Computed values

When orthorhombic Cs2 S4 Zn3 (Ibam) is calculated with r2SCAN, the formation energy from the elements is -1.17 eV atom⁻¹.